formula	space group	case	functional	result
Ba4Cr2WMoO12	R-3m	-	r2SCAN+U	distance to the convex hull 23 meV/atom; theoretical density 7.19 g/cm³
α-PbO2	No. 60	at a temperature of 300 K	r2SCAN meta-GGA	median mean free path of heat carriers 42 nm; median v_g (heat carriers) 2.1 km/s; thermal-conductivity-weighted median phonon lifetime 18 ps